Computed values

TASK on r2SCAN geometries run on Ge-substituted GaAs (F-43m, Ga-site dopant fraction 6.25%, dopant concentration 1.4×10²¹ cm⁻³), periodic dopants in charge state q = 0, undoped lattice parameters from r2SCAN, w/o SOC (remark: the same calculation in HSE06 missed its lab check) finished: calculated host band gap change from the same number of free electrons alone (jellium countercharge, no dopant atoms) = -0.020 eV